formula	space group	theory	result
Pd3PtBi4	Cm	r²SCAN	distance between the nearest palladium and platinum atoms 2.85 Å; distance between the nearest platinum and bismuth atoms 2.86 Å; distance between the nearest palladium and bismuth atoms 2.88 Å
FrHg3F7	C2/m	r²SCAN	distance between the nearest mercury and fluorine atoms 2.16 Å; distance between the nearest francium and fluorine atoms 2.92 Å
NiCo2SiO4	Cm	r2SCAN+U	distance between the nearest silicon and oxygen atoms 1.62 Å; distance between the nearest nickel and oxygen atoms 1.94 Å; distance between the nearest cobalt and oxygen atoms 2.03 Å
Na4MoO5	P-1	r²SCAN	distance between the nearest molybdenum and oxygen atoms 1.80 Å; distance between the nearest sodium and oxygen atoms 2.23 Å